Calculated properties

Formula	Space group	Case	Functional	Lowest optical phonon frequency at Γ (imaginary shown as negative) [1/cm]
C₁₇H₁₃F₃O₅S	P-1	at 0.5 GPa	rVV10	30.95